| formula | theory | remark | result |
|---|---|---|---|
| film of Co2AlSi2 (01-11) [P-3m1] on BaTiO3 (010) [Amm2] | r²SCAN+rVV10 | this method failed a lab check: work of separation | interface separation energy 1.24 J m⁻² |
| CuInSe2 (101) [I-42d]/ZnSnAs2 (101) [I-42d] heterojunction, fit 2 | r²SCAN+rVV10 with dielectric-dependent hybrid r²SCAN band edges | this method missed its lab check | VBM of CuInSe2 relative to ZnSnAs2 -0.40 eV; CBM of CuInSe2 relative to ZnSnAs2 -0.25 eV |
| film of ZrSe3 (001) [P2_1/m] on Ag2BaSnSe4 (100) [I222] | r²SCAN+rVV10 | - | interface separation energy 0.20 J m⁻²; minimum interfacial distance 3.54 Å; interfacial dipole -0.01 eV |
| film of TiTc (100) [Pm-3m] on Mg3NF3 (100) [Pm-3m] | r²SCAN+rVV10 | - | minimum interfacial distance 2.13 Å; interfacial dipole 2.01 eV |